GaZn3Ca [I4mm], Ga-site Pb, 1 in 5; PET-OMAD-S (machine-learned potential); substitutional energy: 0.53 eV
TaNb3AsP3 [Cm], N substituting for P (site 5 of 6), 1 in 12; DFT (r2SCAN); substitutional energy: 1.49 eV
Sn4Ag11Ni [Pmm2], Sn-site Bi (site 1 of 4), 1 in 8; DFT (PBEsol); substitutional energy: 0.44 eV
ScIn2S4 [Imma], Ga substituting for In (4-fold site), 1 in 8; DFT (r2SCAN); substitutional energy: 0.05 eV
MAX-phase GaTi2C, Ti-site In, 1 in 16; DFT (PBEsol); substitutional energy: 3.48 eV
Ir4MnV3 [Cmmm], Ir-site Ag (site 2 of 2), 1 in 16; PET-OMat-S (machine-learned potential); substitutional energy: 2.01 eV
Hf2Ti2S5Se3 [P3m1], Nb substituting for Hf (site 1 of 2), 1 in 8; r²SCAN+D3(BJ); substitutional energy: 1.95 eV
Ga2Ca2O5 [Ima2], O-site C (4-fold site), 1 in 20; r²SCAN+rVV10; substitutional energy: 8.12 eV
MgSiO3 post-perovskite [Cmcm], Mg-site Ta, 1 in 12; DFT (r2SCAN); substitutional energy: 6.69 eV
MgPd2Sb [Fm-3m], Bi substituting for Sb, 1 in 8; hybrid DFT (HSE06); substitutional energy: 0.51 eV
PtZrSi [P63mc], Pt-site Fe, 1 in 12; DFT (r2SCAN); substitutional energy: 1.71 eV
CaCdI4 [C2/m], Te substituting for I (next to 1 Ca and 2 Cd), 1 in 24; PET-OMat-S+D3(BJ) (machine-learned potential); substitutional energy: 1.92 eV
Co8NbMg3 [P3m1], Mg-site Cd (next to 12 Co, 3 Mg and 1 Nb), 1 in 9; DFT (r2SCAN); substitutional energy: 0.37 eV
GaPtZr [P-62c], Zr-site Y, 1 in 12; PET-OMat-S (machine-learned potential); substitutional energy: -0.17 eV
CuMnRhSe4 [Imma], Sb substituting for Se (next to 1 Cu, 2 Mn and 1 Rh), 1 in 16; hybrid DFT (HSE06) (remark: not the ground state; doubtful: it includes the strain energy of another functional's geometry); substitutional energy: 1.15 eV
Y2PTe [P63/mmc], Y-site Sc, 1 in 16; DFT (PBEsol); substitutional energy: 0.47 eV